Calculated properties

crystal & space group & case & functional & remark & ¹⁷O A-tensor eigenvalue of smallest magnitude [MHz] & oxygen-17 hyperfine interaction tensor eigenvalue with the middle absolute value [MHz] & ¹⁷O HFC principal value A$_{ii}$ (greatest in magnitude) [MHz] & core-polarisation term of the isotropic ¹⁷O HFCC [MHz] \\
\hline
monoclinic HfO$_2$ & P2$_1$/c, monoclinic & carbon–sulfur complex (C$_\text{O}$–S$_\text{O}$), charge -1, spin 1/2, on the O site with 4 Hf at a mean 2.20 Å and the O site with 3 Hf at a mean 2.08 Å, about C1 symmetry, nucleus: O with 4 Hf at 2.12 to 2.31 Å, 2.76 Å from the atom with the most spin & DFT-HSE06 & this charge is never the stable one & -2.79 & -3.13 & -8.79 & 1.43 \\